Relaxed structures from a DFT study of the reaction AlCl3* → AlCl2* + Cl* on Al-terminated γ-TiAl(110) precovered with 8.8 CH3 per nm²

They can include metastable forms and reference structures, such as a clean host or a free molecule. Learned potentials proposed many of the starting structures, and made any amorphous part.

A slab (Al48C12H36Ti36), relaxed in rev-vdW-DF2 with the first 48 atoms held:
132
Lattice="12.1905 0 0 -4.0635 11.2331 0 0 0 25" pbc="T T F"
Al 0 1.404 6
Al 4.064 1.404 6
Al 8.127 1.404 6
Al 0 4.212 6
Al 4.064 4.212 6
Al 8.127 4.212 6
Al 0 7.021 6
Al 4.064 7.021 6
Al 8.127 7.021 6
Al 0 9.829 6
Al 4.064 9.829 6
Al 8.127 9.829 6
Ti 2.032 0 7.404
Ti 6.095 0 7.404
Ti 10.159 0 7.404
Ti 2.032 2.808 7.404
Ti 6.095 2.808 7.404
Ti 10.159 2.808 7.404
Ti -2.032 5.617 7.404
Ti 2.032 5.617 7.404
Ti 6.095 5.617 7.404
Ti -2.032 8.425 7.404
Ti 2.032 8.425 7.404
Ti 6.095 8.425 7.404
Al 0 1.404 8.808
Al 4.064 1.404 8.808
Al 8.127 1.404 8.808
Al 0 4.212 8.808
Al 4.064 4.212 8.808
Al 8.127 4.212 8.808
Al 0 7.021 8.808
Al 4.064 7.021 8.808
Al 8.127 7.021 8.808
Al 0 9.829 8.808
Al 4.064 9.829 8.808
Al 8.127 9.829 8.808
Ti 2.032 0 10.212
Ti 6.095 0 10.212
Ti 10.159 0 10.212
Ti 2.032 2.808 10.212
Ti 6.095 2.808 10.212
Ti 10.159 2.808 10.212
Ti -2.032 5.617 10.212
Ti 2.032 5.617 10.212
Ti 6.095 5.617 10.212
Ti -2.032 8.425 10.212
Ti 2.032 8.425 10.212
Ti 6.095 8.425 10.212
Al 0.017 1.372 11.602
Al 4.043 1.383 11.59
Al 0.013 4.19 11.568
Al 4.065 4.228 11.566
Al 0.003 7.021 11.607
Al 4.066 7.031 11.582
Al -0.012 9.836 11.609
Al 8.143 9.793 11.594
Al 8.121 1.432 11.737
Al 8.133 7.007 11.745
Al 4.063 9.874 11.676
Al 8.129 4.196 11.757
Ti 5.983 0.018 13.034
Ti 10.257 0.005 13.05
Ti 2.04 2.742 12.973
Ti 5.937 2.81 12.984
Ti 10.302 2.762 13.037
Ti -1.934 5.603 13.041
Ti 2.028 5.585 12.951
Ti 1.987 8.409 12.956
Ti -1.958 8.463 13.036
Ti -2.032 11.205 13.041
Ti 6.014 5.646 13.079
Ti 6.021 8.43 13.055
Al 0.145 4.164 14.241
Al 8.086 9.801 14.238
Al 3.913 4.224 14.272
Al 3.79 7.011 14.287
Al 3.801 9.821 14.548
Al 3.948 1.433 14.614
Al 0.157 1.402 14.735
H 9.305 2.231 14.742
Al 0.155 6.933 14.655
H 9.462 0.424 14.846
C 10.08 1.39 14.837
H 6.903 4.858 14.845
H 6.532 3.162 14.892
C 6.011 4.171 14.89
Al 8.926 6.987 14.864
C -2.159 9.847 14.946
H -1.54 10.833 14.934
H -1.427 8.965 14.958
Al 0.978 9.795 15.041
C 5.706 7.198 15.07
H 6.217 8.207 15.111
Al 6.675 1.004 15.237
Al 9.827 4.497 15.31
H 6.5 6.468 15.279
H 10.342 1.452 15.905
H 5.677 4.243 15.943
H 5.168 7.212 16.043
H -2.482 9.856 16.004
C 4.299 9.664 16.529
C 3.777 1.891 16.595
C 0.291 6.609 16.649
C 0.356 1.129 16.722
H 2.93 2.59 16.699
H 5.392 9.705 16.663
C 8.448 7.395 16.776
H 0.174 5.536 16.877
H 7.846 8.308 16.92
H 3.939 8.705 16.941
H 1.368 0.796 16.989
H 4.66 2.376 17.038
H 1.299 6.894 16.989
C 0.699 9.79 17.015
H 11.836 0.371 17.101
C 7.2 1.608 17.051
H 3.549 1.015 17.221
H 8.277 1.484 17.231
H 6.95 2.661 17.246
C 9.692 4.097 17.241
H 3.862 10.447 17.163
H 0.172 2.061 17.286
H 7.924 6.572 17.287
H -0.439 7.157 17.265
H 9.403 7.544 17.313
H -0.335 9.559 17.314
H 10.111 3.12 17.525
H 1.35 9.03 17.471
H 0.959 10.761 17.459
H 8.654 4.132 17.605
H 6.67 1.003 17.805
H 10.255 4.872 17.786
